Calculated properties

1. the gas-phase dissociative electron attachment e⁻ + PFCl → PF + Cl⁻: PBE0-D3(BJ)//ωB97X-D3(BJ) (remark: not checked against measurements) thermochemical onset at 0 K 0.04 eV
2. Ga2O3 in the amorphous phase, Ga atom (bonded to 4 O at 1.86 to 1.88 Å), pristine, quenched model 2: HSE06 on r²SCAN geometries (remark: such values missed their lab check; a learned potential made the glass) gallium-71 quadrupolar coupling C_Q 5.5 MHz
3. Si4O5N2 glass, one He atom, site of lowest insertion energy in one supercell, nearest atom of the unperturbed glass 2.78 Å from its center, tightest contact He–O 2.80 Å: PBE0-D3(BJ) on r²SCAN+rVV10 geometries (remark: not checked against measurements; a learned potential made the glass) solution energy (relative to the free gas, negative if bound) -0.04 eV
4. prereaction complex for the ligand exchange Ta(CH3)3Cl2(g) + Si2H6(g) → TaH(CH3)3Cl(g) + SiH3SiH2Cl(g), calculated as a singlet: ωB97X-D3(BJ) Si-Cl bond distance (bond that forms during the reaction) 3.65 Å, Si-Cl MBO (bond formed on reaction) 0.00
5. isolated system of one neutral hydrogen atom and one neutral argon atom, zero of energy at infinitely separated atoms, lowest electronic state obtained: scalar-relativistic Hartree-Fock (remark: not checked against measurements) pair interaction energy at an interatomic distance of 2 Å 0.586 eV, pair interaction energy at an interatomic distance of 2.2 Å 0.337 eV, pair interaction energy at an interatomic distance of 2.4 Å 0.191 eV, pair interaction energy at an interatomic distance of 2.6 Å 0.106 eV
6. surface reaction AlCl* ⟶ Al* + Cl* on the Al/Ir-terminated IrAl(110) slab: harmonic transition-state theory on RPBE//rev-vdW-DF2 log10 of the forward rate constant in s⁻¹ at 200 °C -3.3, log10 of the forward rate constant in s⁻¹ at 300 °C -0.6, log10 of the forward rate constant in s⁻¹ at 400 °C 1.3, log10(k_rev/s⁻¹) at 300 °C, per site at unit coverages 11.8, log₁₀ of the surface reaction probability per collision from the gas phase at 300 °C 0.0
7. S substituting for Al at the Σ3 (112)[1-10] symmetric tilt grain boundary in CsCl-type RuAl, areal solute density 1.15 atoms/nm²: RPBE (remark: not checked against measurements) segregation energy relative to the equivalent site in bulk RuAl (negative if bound), most stable site -0.33 eV
8. single Pt atom on freestanding monolayer 1H-MoS2 with an O_S substitutional defect in the upper face, TS for passing through the sheet: r²SCAN+rVV10 d_min(Pt–Mo) 2.40 Å, energy penalty for distorting the sheet 7.17 eV
9. YNiC2 in #38, r2SCAN-optimized geometry with lattice parameters a < b < c: r²SCAN + spin-orbit coupling + Boltzmann transport with a constant mean free path (remark: the same calculation in r2SCAN missed its lab check; the lattice has imaginary phonons at 295 K in one or more functionals; a component's sign depends on the scattering that is assumed; so anisotropic that a polycrystal's value can lie far from the mean) weak-field ordinary Hall coefficient at 295 K with the magnetic field along the a axis 18.1 ×10⁻¹⁰ m³/C, initial slope dρ_H/dB of the ordinary Hall resistivity for B ∥ b at 295 K (negative if electron-like) -2.28 ×10⁻¹⁰ m³/C, ordinary weak-field Hall coefficient at 295 K with the field along the c axis (negative for electron-like carriers) -0.988 ×10⁻¹⁰ m³/C, ordinary R_H at 295 K (low-field limit, directional average, negative if electron-like) 4.95 ×10⁻¹⁰ m³/C
10. the gas-phase dissociative electron attachment e⁻ + AlMe(NH3) → Al(NH3) + CH3⁻: CCSD(T)//ωB97X-D3(BJ) (remark: not checked against measurements; a structure keeps a stray imaginary mode) thermochemical onset at 0 K 2.91 eV
11. amorphous SiO2 surface bearing 4.1 OH groups per nm², reaction O-[C5H13O2Si]* + HfCp(NMe2)3 → O-Hf(C5H5)(NMe2)2* + [C5H13O2Si]NMe2 (HfCp(NMe2)3 = (cyclopentadienyl)tris(dimethylamido)hafnium) at a full inhibitor layer of trimethoxy(propyl)silane (bound by Si(nPr)(OMe)3 + H* → SiC5H13O2* + CH4O; 2.8 per nm²), slab cell with a surface area of 1.45 nm²: ωB97M-V//r²SCAN+rVV10 (remark: not checked against measurements; from a constrained structure, not a true saddle; one patch of a glass that a learned potential made; the slab has a lower form) transition-state level, with the zero of energy at the separated reactants 2.99 eV, surface reaction barrier starting from the adsorbed state 3.79 eV
12. gas-phase DI process e⁻ + Fe(CO)3(OH2) → 2e⁻ + Fe(CO)3⁺ + H2O: PBE0-D3(BJ)//ωB97X-D3(BJ) (remark: not checked against measurements) thermochemical onset at 0 K 7.80 eV
13. gas-phase ion-pair formation e⁻ + PMe2(NHMe) → PMe2⁻ + NHMe⁺ (rearranged) + e⁻: CCSD(T)//ωB97X-D3(BJ) (remark: not checked against measurements) thermochemical onset at 0 K 8.55 eV
14. the aqueous cleavage of the Si-N bond of Si(NH2)3-N(SiH3)2 (a cluster model of silicon nitride) by water (helped by NH4⁺), 3 further explicit waters, etchant at 1 mol/L, associative path: r²SCAN-D4/SMD//B3LYP-D4 (remark: this method missed its lab check) complexation free energy at 25 °C (reactant complex minus separated reactants) 9.0 kJ mol⁻¹, free energy of TS1 (Si–O formation with H transfer) relative to the isolated reactants at 25 °C 39.4 kJ mol⁻¹, free-energy difference at 25 °C (first intermediate, an adduct, minus separated reactants) -9.3 kJ mol⁻¹, G(TS2) − G(separated reactants) for H transfer at 25 °C -11.8 kJ mol⁻¹, Gibbs free energy of the second intermediate (adduct) relative to the separated reactants at 25 °C -36.8 kJ mol⁻¹, free energy of the Si–O bond-forming transition state TS3 relative to the isolated reactants at 25 °C 13.5 kJ mol⁻¹
15. amorphous Si3N4 with 4.3 NH2 and 4.3 NH per nm², (diethylamino)trimethylsilane adsorbed, 1.16 nm² cell: transition-state theory on r²SCAN+rVV10 (remark: not checked against measurements; one patch of a glass that a learned potential made; the slab has a lower form) activation energy for molecular desorption from the Arrhenius equation at 250 °C 0.69 eV, log10 of the prefactor of molecular desorption in s⁻¹ at 250 °C 18.1, log10 of the rate constant for non-dissociative desorption in s⁻¹ at 150 °C 9.8, log10 of the rate constant for non-dissociative desorption in s⁻¹ at 250 °C 11.4, log10 of the rate constant for non-dissociative desorption in s⁻¹ at 350 °C 12.5
16. low-density a-InGaZnO4 (ρ = 5.53 g/cm³), H atom (neighbours Ga at 1.62 Å (which has 3 O), Zn at 1.84 Å (4 O); nearest O at 2.70 and 2.71 Å) at an O vacancy holding one H (charge -1; as H on metal; the missing O was bonded to 1 In, 1 Ga and 1 Zn; nearest metals Ga at 1.8 Å, Zn at 1.9 Å, In at 2.6 Å, Ga at 2.8 Å and Ga at 3.4 Å): LAK on r²SCAN geometries (remark: such values missed their lab check, which had only other elements; a learned potential made the glass; metals trap two of the electrons, and in HSE06 such forms are almost never as stable as charge +1) NQCC C_Q for ²H 0.070 MHz, EFG asymmetry parameter η 0.31
17. SiO2 on Si0.75Ge0.25(001) strained to Si, Si dangling bond (backed by two Si and one Ge, a model of the Pb1 centre) near the interface, 1.0 Å into the Si0.75Ge0.25 from interface 1, total charge 0, reaction: Si• + HF → Si-F + H: hybrid DFT (HSE06) (remark: one path at one site in one model; a route with other bond changes is lower; an end point may not be fully relaxed; more than one step, with one saddle converged; the path dips below its start; not checked against measurements) forward activation energy 1.93 eV
18. hydroxylated (-111) surface of monoclinic HfO2 with 2.3 terminal and 2.3 bridging OH groups per nm², F atom (in F5W; bonded to W, and to Hf of the surface; F-W 2.10 Å, F-surface Hf 2.13 Å; one of 2 alike) of the adsorbed product of the step O-H* + WF6 → O-WF5* + HF, areal coverage of 0.76 per square nanometer: PBEsol ΔSCF on r²SCAN+rVV10 geometries (remark: not checked against measurements; the product may have lower forms) F 1s core-level shift (CLS) from the line of F bound to W in gas-phase WF6 -3.48 eV
19. reaction SnClBr(g) + e⁻ → SnBr(g) + Cl⁻(g): ωB97M-V//ωB97X-D3(BJ) (remark: not checked against measurements) thermochemical onset at 0 K 0.29 eV
20. gas-phase dissociative electron attachment e⁻ + HfEtCl2 → HfEtCl⁻ + Cl: r²SCAN-D4//ωB97X-D3(BJ) (remark: not checked against measurements) thermochemical onset at 0 K 4.65 eV
21. aqueous conversion of [CoCl5(H2O)]²⁻ (octahedral, singlet) to [CoCl5(H2O)]²⁻ (octahedral, quintet): PBE0-D3(BJ)/SMD//B3LYP-D4 with no outer waters (remark: not checked against measurements; a closed shell was kept, though an open one is lower; a species may have a lower form) standard-state Gibbs free energy change (25 °C) -28.2 kJ mol⁻¹
22. Si dangling bond (backed by two N and one O) with P in place of the Si near the interface of Si4O5N2 on Si(001), 1.9 Å deep in a-Si4O5N2, measured from interface 1: hybrid DFT (HSE06) (remark: one site in one model) total spin magnetic moment (q = 0) 0.00 Bohr magnetons, d_min of the P atom (bond to O, q = 0) 1.614 Å, intrinsic atomic orbital charge, P atom, q = 0 1.11 e
23. amorphous indium gallium oxide with an atomic In:Ga ratio of 1:1, O atom (neighbours Ga at 1.87 Å (which has 4 O), In at 2.12 Å (5 O), In at 2.13 Å (4 O); 2.33 Å from the defect) at an O vacancy (charge +1; the missing O was bonded to 2 In and 1 Ga; nearest metals Ga at 1.7 Å, In at 1.9 Å, In at 2.7 Å, Ga at 3.1 Å and Ga at 3.2 Å): DFT (r2SCAN) (remark: not checked against measurements; a learned potential made the glass; this form is never the stable one in HSE06) isotropic component of the ¹⁷O hyperfine tensor -47.0 MHz, principal ¹⁷O hyperfine coupling constant of smallest magnitude -34.7 MHz, intermediate-magnitude principal value of the ¹⁷O hyperfine tensor -35.0 MHz, principal ¹⁷O HFCC (largest in magnitude) -71.2 MHz
24. polar o-ZrO2 with 3.12% of the cations replaced by Sr and 1.56% of the O sites left vacant as compensation, (001) film, 0% biaxial strain, Zr31SrO63 SQS cell, single domain, axis 1 = long axis, axis 3 ∥ P (fluorite reference): DFT (LDA) (remark: not checked against measurements) effective d33 of a film clamped by its substrate, along the film normal -4.88 pm/V
25. saddle point for H migration into the Mo(110) surface, 1.8 × 10¹⁴ H atoms/cm², between the preferred adsorption site and the preferred site up to 2.15 Å below the surface: rev-vdW-DF2 vertical position of H above the clean surface's outermost atoms -0.80 Å, closest hydrogen–molybdenum contact distance 1.80 Å, QTAIM charge of H -0.44 e
26. Al2O3 glass, reaction Al-O + H2O → Al-OH + H-O of one molecule with one Al-O bond, one representative bond, d(Al–O) = 1.78 Å, forming ∠Al–O–Al = 129° and 136°, attacked Al bound to 5 O, leaving O to 3 Al: transition-state theory on r²SCAN+rVV10 (remark: not checked against measurements; a learned potential made the glass; other bonds change too; the search is unsure in glasses with a metal; rough, as the saddle's unstable mode wasn't resolved; the attacked bond doesn't fully break; a higher saddle may lie on the way; no tunnelling or back reaction) lg r at 400 °C (reaction frequency r per bond in s⁻¹, gas uptake equilibrated at 1 bar) -8.1, lg r at 900 °C (reaction frequency r per bond in s⁻¹, gas uptake equilibrated at 1 bar) -2.9
27. isolated system of one neutral zirconium atom and one neutral palladium atom, zero of energy at infinitely separated atoms, lowest electronic state obtained: scalar-relativistic MP2 (remark: not checked against measurements) pair interaction energy at an interatomic distance of 1.5 Å 13.48 eV, pair interaction energy at an interatomic distance of 1.6 Å 6.404 eV, pair interaction energy at an interatomic distance of 1.8 Å -0.575 eV, pair interaction energy at an interatomic distance of 2 Å -3.023 eV
28. Si(100)-(2×1), with one Cl on each dimer atom, etch step Cl(g) → Cl (on the site's own Si), with the surface's Ge-Si (the named bond) parted (the first reaction of Cl• near the Si-Ge back bond of (*Ge)(*Si)SiCl2; once the site has reacted with 1 Cl2; Ge in place of one of the site's Si neighbours), 1.18 nm² cell: HSE06-D3(BJ)//r²SCAN+rVV10 with a ωB97M-V cluster correction (remark: r2SCAN+rVV10 missed its lab check on barriers; another bond may react more easily; includes the strain of a crowded layer; semilocal DFT tends to lower or remove radicals' barriers; the path was followed in a higher electronic state; the saddle may be that of another motion) E(TS) − E(adsorbed state) 0.05 eV, reverse barrier 2.59 eV
29. two H trapped at one O vacancy in amorphous In–Ga–Zn–O with an In:Ga:Zn cation ratio of 1:3:6, E_F at the CBM, chemical potentials referenced to ½O2 and ½H2: DFT (r2SCAN) (remark: a learned potential made the glass; not checked against measurements) std. dev. of formation energy over sites, q = +2 0.14 eV, std. dev. of formation energy over sites, q = 0 0.36 eV
30. cleavage of the Si–N bond of the silicon nitride cluster model SiF3-NHSi(OH)3 by HF in aqueous solution, plus 3 explicit H2O, etchant conc. 1 M, proceeding associatively: ωB97M-V/C-PCM//B3LYP-D4 (remark: this method missed its lab check; ωB97M-V's Si-N barriers are far below those from measured etch rates) activation free energy at 25 °C (largest rise from the reactants or any earlier minimum) 34.5 kJ mol⁻¹, per-bond log10 TST rate (rate in s⁻¹) for 1 M etchant at T = 25 °C 6.7
31. PtSi in #62, unsupported 1.19-nm-thick nanosheet with (001) faces, made, 16 atomic planes, Si termination top and bottom, bulk-truncated d_12(Si–Pt) = 0.66 Å, 300 K, I ∥ [010]: PBEsol on rescaled r²SCAN geometries (remark: not checked against measurements) ballistic conductance per unit width 7.23 G₀/nm, Sharvin conductance per unit cross section G_Sh/A 0.472 ×10¹⁵ S/m², area-normalized ballistic conductance relative to bulk 1.09, σ/σ_bulk (same constant τ) 0.978
32. cyclo[C(C(CH3)2)CHCHC(CH3)CHCH](ads) → cyclo[C(C(CH2)(CH3))CHCHC(CH3)CHCH](ads) + H(ads) on Ru(0001): harmonic transition-state theory on rev-vdW-DF2 (remark: this method missed its lab check on barriers) log10 of the forward rate constant in s⁻¹ at 200 °C 7.5, log10 of the forward rate constant in s⁻¹ at 300 °C 8.5, log10 of the forward rate constant in s⁻¹ at 400 °C 9.2, log10(k_rev/s⁻¹) at 300 °C, per site at unit coverages 3.2